First-principles data

With r2SCAN, we obtain for Pb2Au2La in No. 129 a volume per atom of 26.7 Å³ per atom. Calculations on η-carbide Mn3Mo3C with r2SCAN yield a volume per atom of 12.9 Å³ per atom. With r2SCAN, we obtain for TaInF3 in No. 1 a volume per atom of 17.5 Å³ per atom. With r2SCAN+rVV10, we obtain for NiAg4Te4 in No. 14 a volume per atom of 23.1 Å³ per atom. Calculations on Ca2BaO3 in No. 139 with r2SCAN yield a volume per atom of 16.7 Å³ per atom. With r2SCAN, we obtain for ZnRhYSi in No. 47 a volume per atom of 17.8 Å³ per atom. With r2SCAN, we obtain for Mo5N4 in No. 25 a volume per atom of 10.7 Å³ per atom. With r2SCAN+rVV10, we obtain for Cr2RuS5 in Cc a volume per atom of 16.3 Å³ per atom.